ordered NaSn₀.₅Ge₀.₅F₂Br (space group Pm, No. 6); HSE (remark: doubtful: the cell and its end members may not have kept one structure); energy of mixing from NaSnF2Br and NaGeF2Br in the P21/m structure: 1.787 meV/atom